DFT (r2SCAN) predicts that a (1 0 0)-oriented surface of CrSi3V12 (Pmmm) (outermost layer V4Si2, subsurface 2 V and, on the other side, outermost layer 2 V, subsurface V4CrSi) has an average surface energy of 2.57 J m-2 and a mean direction-averaged surface stress (tensile positive) of 2.2 N/m.
DFT (r2SCAN) gives a (1 1 1)-oriented surface of PdS4U2 (Fdd2) (outermost layer half a plane of U, subsurface S and, on the other side, outermost layer half a plane of U, subsurface PdS) an average surface energy of 0.76 J m-2 and a mean direction-averaged surface stress (tensile positive) of 0.2 N/m.
DFT (r2SCAN) predicts that a (1 1 0)-oriented surface of B2Fe3 (P4/mbm) (outermost layer Fe, subsurface 2 Fe and, on the other side, outermost layer B, subsurface Fe2B2) has an average surface energy of 3.05 J m-2 and a mean direction-averaged surface stress (tensile positive) of 4.2 N/m.
DFT (r2SCAN) predicts that a (1 0 1)-oriented surface of MoO4Sn (I41md) (outermost layer Sn, subsurface O and, on the other side, outermost layer O, subsurface MoO2, O and Mo) has an average surface energy of 0.97 J m-2 and a mean direction-averaged surface stress (tensile positive) of 0.8 N/m.
DFT (r2SCAN) gives a (10-11)-oriented surface of C40 CrSi2 (P6222) (outermost layer 2 Si, subsurface Si and, on the other side, outermost layer Si, subsurface CrSi) an average surface energy of 2.36 J m-2 and a mean direction-averaged surface stress (tensile positive) of 2.8 N/m.
DFT (r2SCAN) gives a (1 1 1)-oriented surface of CdCu4Ho (F-43m) (outermost layer half a plane of Cd, subsurface Cu and, on the other side, outermost layer half a plane of Cd, subsurface 3 Cu) an average surface energy of 1.57 J m-2 and a mean direction-averaged surface stress (tensile positive) of 1.4 N/m.
DFT (r2SCAN) gives a (1 1 0)-oriented surface of N5Ti4 (I4/m) (outermost layer Ti, subsurface N and, on the other side, outermost layer N, subsurface Ti) an average surface energy of 1.87 J m-2 and a mean direction-averaged surface stress (tensile positive) of 0.5 N/m.
DFT (r2SCAN) predicts that the (111) surface of Cu6Fe2SnS8 (P-4m2) (ending in Cu2FeSnS4 over Cu4FeS4 and, on the other side, ending in Cu4FeS4 over Cu2FeSnS4) has an average surface energy of 0.62 J m-2 and a mean direction-averaged surface stress (tensile positive) of 0.3 N/m.
DFT (r2SCAN) gives the (0001) surface of Fe3Co4Ge2 (P-3m1) (ending in Ge over Co and Fe and, on the other side, ending in Co over Fe and Fe) an average surface energy of 2.19 J m-2 and a mean direction-averaged surface stress (tensile positive) of 2.4 N/m.
DFT (r2SCAN) predicts that a (11-23)-oriented surface of C4CaO12Zn3 (R32) (outermost layer O, subsurface 2 O and C and, on the other side, outermost layer O, subsurface 2 O, O and Ca) has an average surface energy of 0.62 J m-2, an energy of occupied surface states above the valence band maximum of 0.29 eV, an unoccupied surface-state depth (Ec − Ess) of 0.59 eV and a mean direction-averaged surface stress (tensile positive) of 1.2 N/m.
DFT (r2SCAN) predicts that a (10-10)-oriented surface of Fe6Ge6Ti (P6/mmm) (outermost layer 2 Ge, subsurface 4 Fe and, on the other side, outermost layer TiFe2Ge2, subsurface 2 Ge) has an average surface energy of 1.48 J m-2 and a mean direction-averaged surface stress (tensile positive) of 1.4 N/m.
DFT (r2SCAN) gives a (1 1 0)-oriented surface of CuMg4Y (Cmmm) (outermost layer Mg, subsurface Mg and Mg and, on the other side, outermost layer Mg, subsurface Mg, Mg, Mg and Mg) an average surface energy of 0.87 J m-2 and a mean direction-averaged surface stress (tensile positive) of 0.3 N/m.